Simulation summary

Task: estimate the r2SCAN with a full core hole result for an O atom (of a hydroxyl; neighbours In at 2.18 Å (which has 5 O), In at 2.20 Å (6 O), In at 2.25 Å (5 O); H at 0.972 Å; 0.97 Å from the defect) at interstitial H (charge +1; as a hydroxyl; nearest metals In at 2.6 Å, In at 2.6 Å, In at 2.7 Å, In at 3.1 Å and In at 3.3 Å) in amorphous In2O3 (remark: such values missed their lab check; a learned potential made the glass).
Answer: shift in the O K-edge absorption threshold with respect to the same atom without the defect 2.34 eV and O K-edge absorption centroid shift relative to the same atom without the defect 1.03 eV

Q: What does r2SCAN-D4//ωB97X-D3(BJ) give for gaseous ZrCp⁺ (triplet, cation of: (cyclopentadienyl)zirconium) (remark: the singlet is spin-contaminated, so the true gap is probably about twice this)?
A: The singlet–triplet electronic energy gap (E_S − E_T) is 0.17 eV.

Q: What does scalar-relativistic r2SCAN give for a pair of neutral Ne and Ru atoms in vacuum (zero of energy at infinitely separated atoms, lowest electronic state obtained) (remark: not checked against measurements)?
A: The E_int at R = 1.1 Å is 44.66 eV, the E_int at R = 1.2 Å is 28.89 eV, the E_int at R = 1.3 Å is 18.77 eV, the E_int at R = 1.4 Å is 12.32 eV, the E_int at R = 1.5 Å is 8.023 eV and the E_int at R = 1.6 Å is 5.359 eV.

Task: estimate the r2SCAN+rVV10 result for tetragonal P42/nmc ZrO2 with Gd substituting 6.25% of the cation sites and charge-compensating vacancies on 1.56% of the O sites (epitaxially strained to the (001) plane of the polar phase at -3% biaxial strain, in its own lowest-energy orientation, single Zr30Gd2O63 SQS).
Answer: effective number of nearest neighbors of Gd 7.7, mean interatomic distance from Gd to its bonded neighbors 2.323 Å, effective number of nearest neighbors of Zr 6.7, mean interatomic distance from Zr to its bonded neighbors 2.142 Å, effective number of nearest neighbors of O 3.4 and mean interatomic distance from O to its bonded neighbors 2.151 Å

Q: What does ωB97X-D3(BJ) give for a reaction intermediate of TiF4 + AlI3 → TiF3I + AlFI2 (ligand exchange, gas phase) (on the singlet surface, new bonds made with the old ones still present)?
A: The interatomic distance R(Ti-F) for the bond cleaved during the reaction is 2.10 Å, the Mayer bond order of the Ti–F bond broken in the reaction is 0.33, the interatomic distance R(Al-I) for the bond cleaved during the reaction is 2.52 Å, the Mayer bond order of the Al–I bond broken in the reaction is 0.88, the distance between the Ti and I atoms that become bonded in the reaction is 2.96 Å and the Mayer bond order of the new Ti–I bond made by the reaction is 0.51.

Q: What does LAK on r2SCAN geometries give for an O atom (bonded to 1 In and 2 Ga; 3.00 Å from the defect) at an O vacancy holding one H (charge +1; as H on metal; the missing O was bonded to 2 In, 1 Ga and 1 Zn; nearest metals Ga at 1.6 Å, Zn at 2.0 Å, In at 2.2 Å, In at 2.6 Å and Zn at 3.3 Å) in amorphous InGaZnO4 (cooled at 3 K/ps) (remark: such values missed their lab check; a learned potential made the glass)?
A: The ¹⁷O quadrupolar coupling constant C_Q is 4.47 MHz.

Task: estimate the ωB97X-D3(BJ) result for gaseous CoCl2(NCMe)⁻ (triplet, in loosely held pieces, anion of: (acetonitrile)dichlorocobalt).
Answer: stockholder (Hirshfeld) charge on Co -0.06 e, Hirshfeld charge q(Cl) per atom -0.42 e, Hirshfeld spin population ρ_spin(Co) 1.93 and unpaired spin population on each chlorine from Hirshfeld analysis 0.04

Q: What does RPBE//rev-vdW-DF2 give for SiH3SiH2* dissociation into SiH3* + SiH2* on the silicon-terminated (210) surface of TiSi (b < c < a setting)?
A: The E_TS − E_IS, with the adsorbed reactant as initial state is 0.88 eV.

Q: What does LAK on r2SCAN geometries give for the O atom (of those within 4 Å) whose 1s level changes most at an O vacancy (charge 0) in amorphous In-Ga-Zn oxide (In:Ga:Zn = 1:3:6) (remark: such values missed their lab check; a learned potential made the glass; some sites may ionize in a larger cell; some sites include a lasting rearrangement of the glass)?
A: The site-averaged magnitude of C_Q for ¹⁷O (17 sites) is 3.73 MHz, the lower end of the range of ¹⁷O C_Q magnitudes across 17 sites is 1.78 MHz, the max abs(C_Q) of ¹⁷O over 17 sites is 5.37 MHz, the ¹⁷O C_Q magnitude std. dev. (1σ, 17 sites) is 1.14 MHz, the mean absolute nuclear quadrupole coupling constant C_Q of oxygen-17 across the 3 sites bonded to 2 gallium and 1 zinc neighbours is 4.74 MHz and the mean absolute nuclear quadrupole coupling constant C_Q of oxygen-17 across the 6 sites bonded to 1 gallium and 3 zinc neighbours is 3.21 MHz.

Task: estimate the ωB97X-D3(BJ) result for gaseous TaCl4(NH2) (name: amidotetrachlorotantalum).
Answer: largest angle subtended at Ta by Cl and N 120 degrees

Q: What does transition-state theory on ωB97M-V//r2SCAN+rVV10 with a CCSD(T) cluster correction give for the etch step (*O)2SiF2 + ClF3(g) → (*O)SiF3 + *OClF2 (ClF3 breaking the Si-O back bond) on α-quartz SiO2(0001) with 9.7 F per nm² (1.44 nm² cell) (remark: r2SCAN+rVV10 missed its lab check on barriers; a lower path may exist)?
A: The lg(r/s⁻¹) per free surface site at 25 °C, starting from the gas at a pressure of 1 Torr is -20.8, the lg(r/s⁻¹) per free surface site at 250 °C, starting from the gas at a pressure of 1 Torr is -12.0, the lg(r/s⁻¹) per free surface site at 600 °C, starting from the gas at a pressure of 1 Torr is -7.1, the log10 of the unimolecular rate constant in s⁻¹ at 25 °C, adsorbed state to transition state is -13.8, the log10 of the unimolecular rate constant in s⁻¹ at 250 °C, adsorbed state to transition state is -3.5 and the log10 of the unimolecular rate constant in s⁻¹ at 600 °C, adsorbed state to transition state is 2.0.

Q: What does HSE give for the K interstitial in periclase (magnesium oxide) (each chemical potential set to the energy per atom of the pure element) (remark: a lower state may be missing; not checked against measurements)?
A: The E_form (E_F at midgap) is 9.83 eV, the lowest-formation-energy charge state at midgap is 1 e and the energy of formation for net charge +1 with the electron chemical potential at the VBM is 6.56 eV.